Calculated properties

formula & symmetry & system & theory & remark & result & experiment \\
\hline
beta-GaS & P6$_{3}$/mmc & Hf at the Ga position (HfGa), site fraction 1/16 & rVV10 & doubtful: the moment doesn't fit the electron count, so bands are partly filled on this k-mesh & theoretical largest spacing between adjacent energy levels near the Fermi level 0.943 eV; theoretical HOMO-LUMO gap 0.000 eV & undoped GaS (P63/mmc): band gap = 2.5 eV \\
WAlO4 & C2/m & Pb substituting for W, 1 in 8 & HSE & - & unit-cell parameter a 9.111 Å; unit cell dimension b 5.802 Å; unit-cell edge length c 4.559 Å; avg. dopant–NN distance (6 neighbors) 2.121 Å; relative change in volume per atom 2.005 % & - \\
Cs2PdAuO4 & Amm2 & (010) surface, 13.0 Å film & r²SCAN & - & electronic DOS in a window of about ±0.2 eV centered on the Fermi energy 0.726 states/eV per atom & - \\
Tl$_{3}$Al$_{2}$GaSe$_{4}$Te$_{2}$ & Cm & - & PET-OMAD-S+D3(BJ) (machine-learned potential) & - & isotropic shear modulus μ (Hill approximation) 16.43 GPa; VRH Young's modulus 42.40 GPa; highest Γ-point phonon frequency of the simulation cell 381.8 cm^-1; E$_{mix}$ (ref. Tl$_{3}$Ga$_{3}$Se$_{4}$Te$_{2}$ and Tl$_{3}$Al$_{3}$Se$_{4}$Te$_{2}$, both Cm) -15.97 meV atom⁻¹; polycrystalline Poisson's ratio ν (Hill average) 0.290 & - \\
Ca3YPt4 & I4/mmm & neutral Ca-on-Y antisite, 32-atom cell, from the pure elements & HSE & doubtful: it includes the strain energy of another functional's geometry & defect formation energy 1.04 eV & - \\
CdO & Fm-3m & (001) surface, 21.2 Å film & HSE & - & theoretical energy gap 0.90 eV & bulk CdO (Fm-3m): optical gap = 2.5 eV \\
BaPbHgO$_{2}$Br$_{2}$ (010) & Cm & 6.2-Å-thick slab & HSE & - & average nearest-neighbour interatomic distance 2.427 Å; extent of the slab's atomic coordinates along the surface normal 6.241 Å; shortest interatomic distance 1.966 Å & - \\
Y2NiZnO6 & R-3 & (11-20) surface, 10.9 Å film & HSE & - & theoretical direct gap E$_{g}$,dir 2.163 eV & - \\
TiW$_{2}$Mn & F$\bar{4}$3m & Cr at the Mn position (CrMn), site fraction 1/8 & optB88-vdW & - & electronic DOS in a window of about ±0.4 eV centered on the Fermi energy 0.714 states/eV per atom & - \\
Y3AsS2 & P-3m1 & - & r²SCAN+rVV10 & - & volume 22.1 Å3/atom & - \\
CaCoMnGe$_{2}$ (100) & I$\bar{4}$m2 & 5.9-Å-thick slab & HSE & doubtful & WF 3.69 eV & - \\
Pt$_{5}$In$_{2}$Ga & Pbam & - & r²SCAN+rVV10 & doubtful: it includes the strain energy of another functional's geometry & E$_{mix}$ (ref. Pt$_{5}$Ga$_{3}$ and Pt$_{5}$In$_{3}$, both Pbam) -6.805 meV atom⁻¹ & - \\
clinopyroxene MgGeO$_{3}$ & - & Pt at the Mg position (PtMg) (site 1 of 2), site fraction 1/8 & GGA-PBEsol & - & substitutional energy 7.54 eV & - \\
In$_{2}$Al$_{2}$PSb$_{3}$ & Pm & Sn at the Sb position (SnSb) (site 1 of 3), site fraction 1/12 & r²SCAN+SOC & doubtful & substitutional energy 0.83 eV & - \\
SrPuO$_{4}$ & R$\bar{3}$m & - & HSE & doubtful & electronic DOS in a window of about ±0.2 eV centered on the Fermi energy 0.189 states/eV per atom; DOS spin polarization near E$_{F}$ 100 % & - \\
LaPdGeP & P4/nmm & neutral P-site vacancy (VP), pure-element reservoirs, 32-atom supercell & BLYP & doubtful: it includes the strain energy of another functional's geometry & defect formation energy 1.02 eV & - \\
Pb$_{3}$Sn$_{2}$Se$_{2}$Te$_{3}$ & R3m & Cl at the Se position (ClSe) (next to 6 Pb), dopant: Cl, 25% & r²SCAN & - & theoretical largest spacing between adjacent energy levels near the Fermi level 0.519 eV; theoretical HOMO-LUMO gap 0.000 eV & - \\
Mg$_{2}$TiGeN$_{4}$ & Pmn2$_{1}$ & - & PET-OMat-S+D3(BJ) (machine-learned potential) & - & formation energy from the elements -1.02 eV/atom & - \\
WCr2 & P63/mmc & (10-10) surface, 12.4 Å film & r²SCAN+rVV10 & - & WF 4.57 eV & - \\
BaI2O6 & C2/c & (110) surface, 12.3 Å film & r²SCAN+D3(BJ)-ATM & - & surface energy 0.40 J m⁻² & - \\
ordered Sc$_{0.5}$Al$_{0.5}$N (001) & P4/nmm & 8.4-Å-thick slab & GGA-PBEsol & - & electron affinity 2.44 eV & - \\
4H-Ag & - & W substitutional (WAg) (site 1 of 2), site fraction 1/36 & GGA-PBEsol & doubtful & electronic DOS in a window of about ±0.4 eV centered on the Fermi energy 0.347 states/eV per atom & - \\
VRh$_{8}$ & I4/mmm & - & MS1 & - & theoretical energy gap 0.00 eV & - \\
Cr3Si-type Mo$_{3}$Sn & - & As at the Sn position (AsSn), dopant: As, 12.5% & r²SCAN & - & electronic DOS in a window of about ±0.4 eV centered on the Fermi energy 0.549 states/eV per atom & - \\
orthorhombic CuGeO$_{3}$ & - & Sb at the Ge position (SbGe), dopant: Sb, 12.5% & DFT-LDA & not the ground state; doubtful & net spin magnetisation per cell 0.000 μB; largest local spin magnetic moment μ$_{spin}$ 0.000 μB & - \\
thortveitite-type In$_{2}$Ge$_{2}$O$_{7}$ & C2/m & - & DD-PBE0 & - & theoretical largest spacing between adjacent energy levels near the Fermi level 4.920 eV; theoretical HOMO-LUMO gap 4.920 eV & band gap = 4.43 eV \\
CaNiPN (100) & P4/nmm & 7.2-Å-thick slab & DFT-LDA & - & WF 3.42 eV & - \\
ZrMoN & P4/nmm & (110) surface, 9.0 Å film & GGA-PBEsol & - & surface energy 2.17 J m⁻² & - \\
Ta$_{4}$V$_{4}$Pd & Cm & - & HSE & - & volume 15.5 Å3/atom & - \\
IrPdZnSn (100) & I$\bar{4}$m2 & 10.3-Å-thick slab & r²SCAN+SOC & - & electronic DOS in a window of about ±0.2 eV centered on the Fermi energy 0.390 states/eV per atom & - \\
Na$_{4}$AgCl$_{5}$ (11$\bar{2}$0) & R$\bar{3}$m & 4.0-Å-thick slab & GGA-PBEsol & - & ionization energy 5.59 eV & - \\
Mg$_{6}$Bi$_{2}$N (111) & Fm$\bar{3}$m & 15.6-Å-thick slab & r²SCAN & - & average nearest-neighbour interatomic distance 2.405 Å; extent of the slab's atomic coordinates along the surface normal 13.27 Å; shortest interatomic distance 2.174 Å & - \\